DFT results

- orthorhombic Sb2Se3, nickel interstitial: r²SCAN+rVV10 Bader charge of the Ni atom in charge state +2 0.34 e, Bader charge of the Ni atom in charge state +1 0.31 e, Bader charge of the Ni atom in charge state 0 0.14 e
- single Ni adatom on a suspended As monolayer with the buckled hexagonal structure: DFT-HSE06 (remark: such sites, shapes and spins missed their lab check) QB(Ni) at q = 0 -0.03 e, total spin moment, charge state -1 1 μB, Ni–As bond length to the nearest neighbor (q = -1) 2.29 Å, height of the Ni atom above the outermost atomic plane (q = -1) 0.25 Å, QB(Ni) at q = -1 0.15 e